First-principles data

Mg-for-Ni substitution at the (011) twin boundary of MnP-structure NiSi (1.51 solutes per nm² of boundary) was studied in DFT (r2SCAN) (remark: not checked against measurements), where its most-stable-site segregation energy, bulk NiSi same-site reference, negative when bound equals -0.84 eV.